r2SCAN gives an O atom (bonded to 1 In, 1 Ga and 2 Zn; 3.81 Å from the defect) at interstitial H (charge -1; as H on metal; nearest metals Zn at 1.8 Å, In at 2.0 Å, In at 2.4 Å, Ga at 2.7 Å and Ga at 2.7 Å) in a-InGaZnO4 cooled at a rate of 3 × 10¹² K/s (remark: such values missed their lab check; a learned potential made the glass; usually not the lowest form at this charge) an oxygen-17 quadrupolar coupling C_Q of -2.82 MHz and a η_Q of 0.63.